Task: estimate the HSE06 result for a sulfur-on-oxygen substitution (S_O) (site 3 of 4) in CdK2P2O7 (space group C2/c, monoclinic) (1 in 14).
Answer: calculated widest band gap in the vicinity of the Fermi level 4.362 eV and calculated HOMO-LUMO gap 4.362 eV

As measured, undoped Al2O3 (phase not stated) has a band gap of 8.8 eV.
Task: estimate the GW (G₀W₀@r2SCAN) result for a molybdenum-on-aluminum substitution (Mo_Al) in Rh2O3(II)-type Al2O3 (12.5% Mo).
Answer: calculated widest band gap in the vicinity of the Fermi level 4.282 eV and calculated HOMO-LUMO gap 4.282 eV

Q: What does DD-r2SCANH give for Ga3Al3P4As2 (space group Pm)?
A: The calculated widest band gap in the vicinity of the Fermi level is 2.291 eV and the calculated HOMO-LUMO gap is 2.291 eV.

As measured, BaO (cubic, Fm-3m) has a band gap of 3.8 eV (300 K).
Task: estimate the RS-DDH result for NiAs-type BaO.
Answer: calculated widest band gap in the vicinity of the Fermi level 4.489 eV and calculated HOMO-LUMO gap 4.489 eV